Calculated properties

When the (010) facet of MoRuNi (space group P2<sub>1</sub>/m, #11) (6.3 Å thick) is calculated with HSE06, the calculated energy band gap is 0.0 eV.
We ran WC on La<sub>2</sub>AuSi<sub>2</sub> (space group C2/m, #12) and found that its calculated energy band gap is 0.0 eV.
We ran rev-vdW-DF2 on Al<sub>3</sub>Se<sub>4</sub> (space group C2/m, #12) and found that its calculated energy band gap is 0.0 eV.
We ran PBEsol on the (110) facet of MnRuNiGa (space group F-43m, #216) (6.2 Å thick) and found that its calculated energy band gap is 0.0 eV.